Calculated properties

According to DFT (r2SCAN), Ce3Tl (#221) has a 5d-projected local density of states at the Fermi level per eV per cerium atom of 0.58, a 4f-projected local density of states at the Fermi level per eV per cerium atom of 1.84, a 6s-projected local density of states at the Fermi level per eV per thallium atom of 0.006 and a 6p-projected local density of states at the Fermi level per eV per thallium atom of 0.18.
According to DFT (r2SCAN), Lu5Ir3 (#193) has an absorption cross section per unit volume of a small sphere in water from 400 to 700 nm of 13 μm²/μm³ and an absorption cross section per unit volume of a small sphere in water from 700 to 1350 nm of 4.0 μm²/μm³.
According to DFT (r2SCAN), WMo3 (#223) has a Fermi-level density of states of 0.45 per eV per atom.
According to r²SCAN+U, NaYCoWO6 (#4) has an average Na Bader charge of 0.89 e, an average Y Bader charge of 2.26 e, an average Co Bader charge of 1.44 e, an average W Bader charge of 3.16 e and an average O Bader charge of -1.29 e.
According to DFT (r2SCAN), Sc3CoSn3 (#12) has a Sn 5p orbital occupancy per atom of 3.2 and a mean energy of the filled tin 5p states measured from the Fermi level of -2.80 eV.
At the r²SCAN+rVV10 level, Te2S3Cl (P-1) shows a hole density-of-states effective mass of 2.0 m_e, a 300 K effective density of valence-band states NV of 7.1e+19 cm^-3 and a VB1–VB2 splitting of 0.37 eV.
At the r²SCAN+rVV10 level, Sr2LaNpP4 (#10) shows an EFG Vzz (La) of 5.22 ×10²¹ V/m², an asymmetry parameter of the electric field gradient at La of 0.73, a La quadrupolar coupling constant CQ (absolute value) of 26.0 MHz and a La NQR frequency ν_NQR (highest line) of 5.26 MHz.
According to DFT (r2SCAN), Zr3Mn3Ge2Si (#189) has a net magnetic moment μ of 0.91 μB/atom.
At the DFT (r2SCAN) level, CaAuGe2 (#63) shows a ΔEf of -0.49 eV atom⁻¹.
According to r²SCAN+rVV10, Hg3PaCl6 (#12) has a D(EF) with spin-orbit interaction of 0.08 per eV per atom.
According to r²SCAN+rVV10, K2Cd3SnP4 (Cm) has an EFG Vzz (Sn) of -7.05 ×10²¹ V/m² and an asymmetry parameter of the electric field gradient at Sn of 0.71.
According to DFT (r2SCAN), HfZr3C4 (#221) has a real relative permittivity (n² − k²) at 633 nm of 3.5 and an imaginary dielectric function ε2(633 nm) of 15.